Computed values

[HSE06] PtAu2Cu (Cmmm): ΔHf = -0.07 eV atom⁻¹
[r2SCAN+SOC] Cd2Y6Ga3Si (I4mm): ΔHf = -0.56 eV atom⁻¹
[LDA] ZrPtNi4 (F-43m): ΔHf = -0.55 eV atom⁻¹
[MS1] ZrMo2AlN4 (P3m1) (remark: doubtful: it includes the strain energy of another functional's geometry): ΔHf = -0.58 eV atom⁻¹
[rVV10] PtCl3I (C2/m): ΔHf = -0.63 eV atom⁻¹
[PBEsol] In3Ga5Sb8 (I-4m2): ΔHf = -0.07 eV atom⁻¹
[HSE06] La4Ni4As2SbP (Imm2): ΔHf = -1.21 eV atom⁻¹
[MS2] ZrPdAg2 (I4/mmm): ΔHf = -0.30 eV atom⁻¹
[optB86b-vdW] W3Mo2C5 (P-6m2): ΔHf = -0.23 eV atom⁻¹
[PBEsol] Y3Ag2In (P4/mmm): ΔHf = -0.42 eV atom⁻¹
[SCAN+rVV10] TlGa3O4Cl4 (Fmm2): ΔHf = -1.50 eV atom⁻¹
[SCAN] WMoPt2 (P4/mmm): ΔHf = -0.36 eV atom⁻¹